Task: estimate the harmonic transition-state theory on rev-vdW-DF2 result for the reaction C2H6* → C2H5* + H* on Ru(10-11) (remark: this method missed its lab check on barriers).
Answer: log10 of the forward rate constant in s⁻¹ (200 °C) 7.8, log10 of the forward rate constant in s⁻¹ (300 °C) 8.5, log10 of the forward rate constant in s⁻¹ (400 °C) 9.0, log10 of the backward rate constant in s⁻¹ (300 °C, per site at unit coverages) 4.3 and log10 of the reaction probability per collision from the gas (300 °C) -3.0

Task: estimate the harmonic transition-state theory on rev-vdW-DF2 result for the reaction cyclo[CCCH2CH2CCHCH2CH]* + O* → cyclo[CCCH2CHCCHCH2CH]* + OH* on Ir(111) (remark: this method missed its lab check on barriers; the barrier may be too low, as DFT didn't follow the whole path).
Answer: log10 of the forward rate constant in s⁻¹ (200 °C, per site at unit coverages) -1.3, log10 of the forward rate constant in s⁻¹ (300 °C, per site at unit coverages) 1.2, log10 of the forward rate constant in s⁻¹ (400 °C, per site at unit coverages) 3.0 and log10 of the backward rate constant in s⁻¹ (300 °C, per site at unit coverages) 3.7

Task: estimate the harmonic transition-state theory on optB88-vdW//rev-vdW-DF2 result for the reaction Al(N(CH3)2)* + H* → Al* + HN(CH3)2* on Al-terminated RuAl(100) (remark: the same calculation in rev-vdW-DF2 missed its lab check on barriers).
Answer: log10 of the forward rate constant in s⁻¹ (200 °C, per site at unit coverages) -5.5, log10 of the forward rate constant in s⁻¹ (300 °C, per site at unit coverages) -2.1, log10 of the forward rate constant in s⁻¹ (400 °C, per site at unit coverages) 0.3 and log10 of the backward rate constant in s⁻¹ (300 °C, per site at unit coverages) 4.5

Q: What does harmonic transition-state theory on r2SCAN+rVV10//rev-vdW-DF2 give for the surface reaction SiH₂I* → SiH₂* + I* on the Si-terminated PtSi(011) surface (axes b < a < c) (remark: the same calculation in rev-vdW-DF2 missed its lab check on barriers)?
A: The log10 of the forward rate constant in s⁻¹ (200 °C) is 9.3, the log10 of the forward rate constant in s⁻¹ (300 °C) is 9.9, the log10 of the forward rate constant in s⁻¹ (400 °C) is 10.3 and the log10 of the backward rate constant in s⁻¹ (300 °C, per site at unit coverages) is 6.2.

Task: estimate the harmonic transition-state theory on r2SCAN+rVV10//rev-vdW-DF2 result for cleavage of adsorbed cyclo[CH(SiI₂)CHCHCHCH] into adsorbed cyclopentadienyl and adsorbed SiI₂ on the Si-terminated NiSi₂(111) surface (remark: the same calculation in rev-vdW-DF2 missed its lab check on barriers; a reactant or product has no intact minimum).
Answer: log10 of the forward rate constant in s⁻¹ (200 °C) -3.2, log10 of the forward rate constant in s⁻¹ (300 °C) -0.3 and log10 of the forward rate constant in s⁻¹ (400 °C) 1.8

Q: What does harmonic transition-state theory on optB88-vdW//rev-vdW-DF2 give for the reaction Co(Me-amd)2* → Co(Me-amd)* + Me-amd* on Al/Co-terminated CoAl(110) (Me-amd: N,N'-dimethylacetamidinate) (remark: the same calculation in rev-vdW-DF2 missed its lab check on barriers; DFT didn't follow the whole path)?
A: The log10 of the forward rate constant in s⁻¹ (200 °C) is 8.2, the log10 of the forward rate constant in s⁻¹ (300 °C) is 9.0, the log10 of the forward rate constant in s⁻¹ (400 °C) is 9.5, the log10 of the backward rate constant in s⁻¹ (300 °C, per site at unit coverages) is 6.7 and the log10 of the reaction probability per collision from the gas (300 °C) is 0.0.

Q: What does harmonic transition-state theory on optB88-vdW//rev-vdW-DF2 give for CF₃C(O)CC(O)CF₂O(ads) → CF₃C(O)CC(O)CFO(ads) + F(ads) on the Cu(111) surface (remark: the same calculation in rev-vdW-DF2 missed its lab check on barriers)?
A: The log10 of the forward rate constant in s⁻¹ (200 °C) is 10.4, the log10 of the forward rate constant in s⁻¹ (300 °C) is 10.8, the log10 of the forward rate constant in s⁻¹ (400 °C) is 11.1 and the log10 of the backward rate constant in s⁻¹ (300 °C, per site at unit coverages) is 5.2.

Task: estimate the harmonic transition-state theory on r2SCAN+rVV10//rev-vdW-DF2 result for the reaction SiH2N(CH3)2* → N(CH3)2* + SiH2* on Si-terminated tetragonal MoSi2(112) (remark: the same calculation in rev-vdW-DF2 missed its lab check on barriers).
Answer: log10 of the forward rate constant in s⁻¹ (200 °C) 7.7, log10 of the forward rate constant in s⁻¹ (300 °C) 8.6, log10 of the forward rate constant in s⁻¹ (400 °C) 9.3 and log10 of the backward rate constant in s⁻¹ (300 °C, per site at unit coverages) 7.6

Q: What does harmonic transition-state theory on RPBE//rev-vdW-DF2 give for the reaction SiH3Cl* → SiH3* + Cl* on Si-terminated C49-TiSi2(021) (axes a < c < b) (remark: further bonds break past the saddle; the reactant is unbound in this method, so this means little)?
A: The log10 of the forward rate constant in s⁻¹ (200 °C) is 10.7, the log10 of the forward rate constant in s⁻¹ (300 °C) is 10.9 and the log10 of the forward rate constant in s⁻¹ (400 °C) is 11.1.

Task: estimate the harmonic transition-state theory on RPBE//rev-vdW-DF2 result for the reaction TiCpCl2* → TiCl2* + (Cp)* on N/Ti-terminated TiN(100) (remark: DFT didn't follow the whole path).
Answer: log10 of the forward rate constant in s⁻¹ (200 °C) -1.0, log10 of the forward rate constant in s⁻¹ (300 °C) 1.6, log10 of the forward rate constant in s⁻¹ (400 °C) 3.4 and log10 of the backward rate constant in s⁻¹ (300 °C, per site at unit coverages) 9.8

Task: estimate the harmonic transition-state theory on r2SCAN+rVV10//rev-vdW-DF2 result for the reaction RhCp(CO)2* → Rh(cyclo[CCHCHCHCH])(CO)2* + H* on Rh(111) precovered with 5.7 NH per nm² (1.57 nm² cell) (remark: the same calculation in rev-vdW-DF2 missed its lab check on clean surfaces' barriers; the slab's lower magnetic state isn't used; may be too fast, as any rise to the separated fragments isn't counted).
Answer: log10 of the forward rate constant in s⁻¹ (200 °C) 1.3, log10 of the forward rate constant in s⁻¹ (300 °C) 3.3, log10 of the forward rate constant in s⁻¹ (400 °C) 4.7 and log10 of the reaction probability per collision from the gas (300 °C, if the layer doesn't block it) 0.0

Q: What does harmonic transition-state theory on rev-vdW-DF2 give for the reaction CHNH2* → CHNH* + H* on Mo(111) (remark: this method missed its lab check on barriers)?
A: The log10 of the forward rate constant in s⁻¹ (200 °C) is 7.7, the log10 of the forward rate constant in s⁻¹ (300 °C) is 8.7, the log10 of the forward rate constant in s⁻¹ (400 °C) is 9.4 and the log10 of the backward rate constant in s⁻¹ (300 °C, per site at unit coverages) is 1.1.

Q: What does harmonic transition-state theory on optB88-vdW//rev-vdW-DF2 give for the dissociation of adsorbed SiCl₃F into adsorbed SiCl₂F and Cl on the Ni/Si-terminated NiSi(111) surface (remark: the same calculation in rev-vdW-DF2 missed its lab check on barriers)?
A: The log10 of the forward rate constant in s⁻¹ (200 °C) is 6.1, the log10 of the forward rate constant in s⁻¹ (300 °C) is 7.2, the log10 of the forward rate constant in s⁻¹ (400 °C) is 8.0, the log10 of the backward rate constant in s⁻¹ (300 °C, per site at unit coverages) is -5.1 and the log10 of the reaction probability per collision from the gas (300 °C) is -4.9.

Q: What does harmonic transition-state theory on RPBE//rev-vdW-DF2 give for TiHBr₃* + H* → TiBr₃* + H₂* over the Al-terminated γ-TiAl (110) surface (remark: the saddle is only one stage's, and another may be higher; a lower path, on which other bonds change too, may exist; DFT didn't follow the whole path)?
A: The log10 of the forward rate constant in s⁻¹ (200 °C, per site at unit coverages) is -0.9, the log10 of the forward rate constant in s⁻¹ (300 °C, per site at unit coverages) is 1.6 and the log10 of the forward rate constant in s⁻¹ (400 °C, per site at unit coverages) is 3.4.

Task: estimate the harmonic transition-state theory on RPBE//rev-vdW-DF2 result for the reaction HI* + O* → OH* + I* on Si-terminated tetragonal WSi₂(112) (remark: the surface itself rearranges).
Answer: log10 of the forward rate constant in s⁻¹ (200 °C, per site at unit coverages) 11.1, log10 of the forward rate constant in s⁻¹ (300 °C, per site at unit coverages) 11.2, log10 of the forward rate constant in s⁻¹ (400 °C, per site at unit coverages) 11.3 and log10 of the backward rate constant in s⁻¹ (300 °C, per site at unit coverages) -4.7

Task: estimate the harmonic transition-state theory on r2SCAN+rVV10//rev-vdW-DF2 result for the reaction Ni(CH3N(CH3)CH2C(CH3)O)(dmap)* → Ni(dmap)* + CH3N(CH3)CH2C(CH3)O* on Al/Ni-terminated NiAl(110) (dmap: 1-dimethylamino-2-propoxide) (remark: the same calculation in rev-vdW-DF2 missed its lab check on barriers; close to its periodic image, so may depend on the cell's size; no saddle was found on the path).
Answer: log10 of the forward rate constant in s⁻¹ (200 °C) 11.5, log10 of the forward rate constant in s⁻¹ (300 °C) 11.9, log10 of the forward rate constant in s⁻¹ (400 °C) 12.3 and log10 of the backward rate constant in s⁻¹ (300 °C, per site at unit coverages) 10.8